Calculated properties

crystal	symmetry	theory	result
LaZrNi2	P4/mmm, #123	r2SCAN meta-GGA	absorption of a small sphere in water (400 to 700 nm) 16 μm²/μm³; absorption of a small sphere in water (700 to 1350 nm) 6.3 μm²/μm³
SrNiUSe3	Cmcm, #63	r2SCAN meta-GGA	electron mass (along c) 2.8 m_e; electron mass (along a) 4.0 m_e; electron mass (along b) 43 m_e
Ag5Te4	I4/m, #87	r2SCAN meta-GGA	wavelength (dip in reflectance) 720 nm; reflectance (dip in reflectance) 28 %
ordered Cs0.5Rb1.5CdPb	Pm, #6	r2SCAN meta-GGA	energy of formation -0.27 eV per atom
Ag2Be2F7	C2/m	r2SCAN+SOC	orbital moments (spins along b, Ag) 0.045 μB; orbital moments (spins along [0.74 0 1], Ag) 0.049 μB
CsSrPdF6	Imma	r2SCAN meta-GGA	hole mass (along b) 1.0 m_e
NbNiGa	P6_3/mmc, #194	r2SCAN meta-GGA	nearest neighbours (Ni–Ga) 2.43 Å; nearest neighbours (Nb–Nb) 2.78 Å
Sc2AgZn	Fm-3m	r2SCAN meta-GGA	reflectance (450 nm) 43 %; reflectance (550 nm) 39 %; reflectance (633 nm) 44 %; reflectance (650 nm) 44 %
HfTiNb6	Cmmm, #65	r2SCAN meta-GGA	sizes of spin moments (with spin-orbit coupling, Ti) 0.51 μB; net spin moment (with spin-orbit coupling) 1.07 μB per formula unit
BaRhAs2	Fmm2, #42	r2SCAN meta-GGA	states at the Fermi level per eV per atom of its element (Ba 5d) 0.42; states at the Fermi level per eV per atom of its element (Rh 4d) 0.93; states at the Fermi level per eV per atom of its element (As 4s) 0.017; states at the Fermi level per eV per atom of its element (As 4p) 0.33
Cs3CeNd2S6	C2/m	r2SCAN+rVV10 shifted to the HSE06 gap	refractive index at 589 nm (perpendicular to the ab plane) 2.02; refractive index at 589 nm (along b) 2.09; refractive index at 589 nm (along a) 2.09
CoNi2Rh	Ama2, #40	r2SCAN meta-GGA	log moment slope with log volume 0.59; hydrostatic bulk modulus 226 GPa
KTlNbCl6	P-31c, #163	r2SCAN+rVV10	sizes of spin moments (with spin-orbit coupling, Nb) 0.63 μB; net spin moment (with spin-orbit coupling) 1.00 μB per formula unit
InSnPo	R-3m, #166	HSE06 hybrid DFT	computed band gap with spin-orbit coupling 0.13 eV
C6H20Cl4N4	C2/m, #12	r2SCAN+rVV10	hole mass (at 12° from the normal to the bc plane) 3.2 m_e; hole mass (at 12° from c) 11 m_e; hole mass (along b) 12 m_e
Hg2GaCl	P21/m	r2SCAN+rVV10	states at the Fermi level per eV per atom of its element (Hg 5d) 0.003; states at the Fermi level per eV per atom of its element (Ga 4s) 0.014; states at the Fermi level per eV per atom of its element (Ga 4p) 0.059; states at the Fermi level per eV per atom of its element (Cl 3p) 0.021
CaYNi2	R3m, #160	r2SCAN+rVV10	permittivity at 633 nm (ε1) -3.8; permittivity at 633 nm (ε2) 12
CsZnNpS3	Cmcm, #63	r2SCAN+rVV10 shifted to the HSE06 gap	computed onset above band gap 0.05 eV; onset of direct absorption at 10 per μm 2.35 eV; direct absorption at 589 nm 6.0 per μm; efficiency of an ideal solar cell 0.5 μm thick by direct absorption 26.9 %
Pd5Pt3	R-3m	r2SCAN meta-GGA	resistivity times mean free path along worst axis 5.67 ×10⁻¹⁶ Ω m²; spin polarisation of current -10 %
CuIn4	P4/mmm, #123	r2SCAN meta-GGA	states at the Fermi level 0.38 per eV per atom
Ti12TaSn3	Pmmm, #47	r2SCAN meta-GGA	nearest neighbours (Ti–Ti) 2.50 Å; nearest neighbours (Ti–Ta) 2.83 Å; nearest neighbours (Ti–Sn) 2.90 Å
CuNi3Pd2Te8	R3m, #160	r2SCAN meta-GGA	mean Bader charge (Cu) 0.18 e; mean Bader charge (Ni) 0.14 e; mean Bader charge (Pd) -0.20 e; mean Bader charge (Te) -0.02 e
Zn2NiF6	C2/m, #12	HSE06 hybrid DFT	computed band gap 5.93 eV
Pd2CuAl	P4/mmm, #123	r2SCAN meta-GGA	mean Bader charge (Pd) -1.05 e; mean Bader charge (Cu) 0.15 e; mean Bader charge (Al) 1.95 e
Ir9In5B4	P-62m	r2SCAN meta-GGA	mean Bader charge (Ir) -0.52 e; mean Bader charge (In) 0.72 e; mean Bader charge (B) 0.27 e
Na3CeSc3Se8	R-3m	r2SCAN+rVV10	volume 24.6 Å³ per atom
Tl2ZnPdF6	P4/mmm, #123	r2SCAN shifted to the HSE06 gap	onset of direct absorption at 1 per μm 3.66 eV; computed onset above band gap 0.07 eV; onset of direct absorption at 10 per μm 3.84 eV; direct absorption at 589 nm 0.00 per μm; efficiency of an ideal solar cell 0.5 μm thick by direct absorption 0.7 %
ordered Cd0.5Zn0.5Se	Pmn2_1, #31	r2SCAN+rVV10	electrons per atom (filled shells, Cd 4d) 10; band centre from the valence band top (filled shells, Cd 4d) -8.00 eV; electrons per atom (filled shells, Zn 3d) 10; band centre from the valence band top (filled shells, Zn 3d) -6.47 eV; electrons per atom (filled shells, Se 4p) 5.2; band centre from the valence band top (filled shells, Se 4p) -2.34 eV
Cs3RbZn2Sn2	Pm	r2SCAN meta-GGA	distance to the next valence band 0.58 eV
LiTl2CoF6	Immm	r2SCAN+U	energy above hull 47 meV/atom; density 7.08 g/cm³; formation energy with spin-orbit coupling -2.266 eV/atom
Ni4PtGa3	Pmma, #51	r2SCAN meta-GGA	permittivity at 633 nm (ε1) -7.1; permittivity at 633 nm (ε2) 17
CaIrSn	P4/nmm, #129	r2SCAN+rVV10	colour CIELAB (L*) 73; colour CIELAB (a*) 1; colour CIELAB (b*) 7; colour CIELAB (C*) 7